Calculated properties

compound & symmetry & case & method & remark & result \\
\hline
BaSrRhGe & R3m & Mg substituting for Sr, 1 in 7 & PBEsol & - & density of electronic states g(E) within roughly 0.4 eV on either side of the Fermi level 0.891 states/eV per atom \\
half-Heusler NaCdAs & - & Hg on the Cd site, 6.25% Hg & PBEsol & - & calculated electronic gap between occupied and empty levels 0.000 eV \\
Fe4 Sn6 Y1 & - & (001)-oriented film, about 9 Å thick (on the ordered crystal's own axes), with Ge for the outermost Sn & r2SCAN & doubtful & work function Φ 4.8 eV \\
I2 Nb1 Se2 & C2/m & 2D sheet, 2 layers & HSE06+D3 & - & E_vac − E_VBM 5.7 eV \\
Ag1 Bi1 Sn1 & F-43m & Au on the Ag site, 25% Au & r2SCAN & doubtful & density of electronic states g(E) within roughly 0.4 eV on either side of the Fermi level 0.307 states/eV per atom \\
Au1 Ca1 Si3 Sr1 & Fmmm & Sb on the Si site (site 1 of 2), 1 in 12 & HSE06 & - & density of electronic states g(E) within roughly 0.4 eV on either side of the Fermi level 0.190 states/eV per atom \\
Ni5 V1 & C2/m & - & r2SCAN & - & formation energy per atom -0.1 eV per atom \\
As1 Bi1 O5 Sr1 & P-1 & Cl on the O site (site 5 of 5), 1 in 30 & MGGAC & - & calculated electronic gap between occupied and empty levels 1.482 eV \\
Zr2Ni4GaSb & P-3m1 & neutral Ga vacancy, 32-atom cell, from the pure elements & LDA & doubtful: it includes the strain energy of another functional's geometry & E_form 3.7 eV \\
GeSi4C2 & Cm & neutral Si vacancy (site 7 of 8), 42-atom cell & r2SCAN & - & density of electronic states g(E) within roughly 0.4 eV on either side of the Fermi level 0.149 states/eV per atom \\
Mg4 Sc1 Zn5 & P4/mmm & - & HISS & - & calculated bandgap 0.0 eV \\
RuPt2Al4 & R-3m & (11-20) surface, 10.5 Å film & HSE06 & - & calculated bandgap 0.0 eV \\
Ba2 Cu1 O4 Zn1 & P4/mmm & - & HISS & - & density of electronic states g(E) within roughly 0.4 eV on either side of the Fermi level 0.075 states/eV per atom \\
Al3 In5 P8 & Cm & N on the P site (site 1 of 8), 1 in 16 & DD-r²SCANH & - & calculated widest DOS gap near the Fermi level E_F 1.285 eV; calculated electronic gap between occupied and empty levels 1.285 eV \\
Al4 Co1 Ir2 La1 & R-3m & neutral Al monovacancy (4-fold site), 32-atom cell, from the pure elements & PBEsol & - & E_form 2.6 eV \\
As2 In7 P4 Sb1 & Cm & neutral In on the P site (site 4 of 4), 42-atom cell & r²SCAN50 & doubtful: the moment doesn't fit the electron count, so bands are partly filled on this k-mesh & cell spin magnetic moment 1 μB; highest spin magnetic moment among all atomic sites 0.165 μB \\